Computed values

r2SCAN meta-GGA gives ordered Mg₀.₂₅Cd₀.₅Hg₀.₂₅Se (I4̄2m) (remark: doubtful: two programs disagree under PBEsol) a lattice thermal conductivity along the c axis at 300 K of 1.872 W/(m K).
HSE06 hybrid DFT gives In₄AlGaN₆ (Pm) a theoretical band gap of 1.26 eV.
r2SCAN meta-GGA predicts that AgCuZnSnTe₄ (I4̄) has an energy of formation of -0.26 eV/atom.
DFT-LDA gives Ge5SSe3Te (R3m) (+1% biaxial strain in the (0001) plane, other dimensions held) (remark: doubtful: it relaxed to a cell whose proportions differ from the given one's by over 8%) a theoretical smallest direct gap of 0.391 eV.